Calculated properties

We ran r2SCAN+rVV10 on TaPt₂S₃Se₃ [No. 156] (-1.6% uniaxial strain along [1-100]) and found that its density of states within about 0.2 eV of the Fermi level is 0.234 states/eV per atom.

We ran HSE06 on V₂Cu₂C [No. 166] and found that its density of states within about 0.2 eV of the Fermi level is 0.539 states/eV per atom, its elastic constant C11 is 204.9 GPa, its elastic constant C12 is 179.6 GPa, its elastic constant C13 is 124.7 GPa, its elastic constant C33 is 213.6 GPa and its elastic constant C44 is 45.46 GPa.